Formula  Space group  Case  Method  Remark  Result
Au1 Ga1 Te2  I4̄2d  -  AM05  -  ΔEf -0.2 eV atom⁻¹
TiPtIn  P-62m  -  MACE-MPA-0 (machine-learned potential)  -  arithmetic mean of the Voigt and Reuss shear moduli 40.68 GPa; Hill-averaged Young's modulus 111.4 GPa; single-crystal elastic constant C11 226.3 GPa; single-crystal elastic constant C12 143.0 GPa; single-crystal elastic constant C13 117.4 GPa; single-crystal elastic constant C33 138.8 GPa
Al6 As1 N1 P4  P3m1  at p = 6 GPa  DFT (r2SCAN)  -  threshold energy for strong absorption (10 per micrometer) 3.833 eV; reflectivity R(λ = 589 nm) 24.81 %; refractive index n (λ = 589 nm) 2.983; optical extinction coefficient at a wavelength of 589 nm 0.062; refractive index n (λ = 193 nm) 1.964; optical extinction coefficient at a wavelength of 193 nm 2.807
rock salt gallium antimonide  -  -  DFT (r2SCAN)  -  electronic DOS in a window of about ±0.2 eV centered on the Fermi energy 0.543 states/eV per atom; average electron speed at the Fermi level 11.56 10⁵ m/s
ordered Hg₀.₂₅Zn₀.₇₅S  P3m1  (0001) in-plane biaxial strain of +2%, no out-of-plane cell relaxation  DFT (r2SCAN)  doubtful  ε(0) 11
UNi2B2C  I4/mmm  -  MACE-MPA-0 (machine-learned potential)  -  atomic volume 11 A^3/atom
Pd6 Sc1 Si2  P6̄2m  -  DFT (PBEsol)  -  atomic volume 15 A^3/atom
Cu1 F6 Rb2 Rh1  Fm3̄m  -  DFT (r2SCAN)  doubtful  mh* (harmonic average over directions) 0.970 m0
Na2InH5  P4/mmm  -  DFT (PBEsol)  -  mh* (harmonic average over directions) 0.683 m0
Co3 Ta1  P6₃/mmc  -  WC  doubtful: it includes the strain energy of another functional's geometry  relative energy vs. the R3̄m polymorph 6.19 meV per atom
Cu7 Sb1  Fm3̄m  -  DFT (LDA)  -  electronic DOS in a window of about ±0.2 eV centered on the Fermi energy 0.347 states/eV per atom
Bi2 Fe1 Ta6  P6̄2m  -  r2SCAN+rVV10  -  ΔEf 0.3 eV atom⁻¹
C1 In1 N2 Ti4  P6̄m2  -  MACE-MPA-0 (machine-learned potential)  -  lowest q = 0 optical phonon frequency ν_opt (minus sign if imaginary) 79.89 cm⁻¹
TiCoNiAl  P4222  -  DFT (r2SCAN)  -  ΔEf -0.5 eV atom⁻¹
AlAsO4  C2221  -1% biaxial strain in the (001) plane  BLYP  -  theoretical Eg^dir 4.359 eV
PdAgF4  C2/m  -  hybrid DFT (HSE06)  without LO-TO splitting  maximum zone-center phonon frequency (no LO-TO splitting) 548 cm⁻¹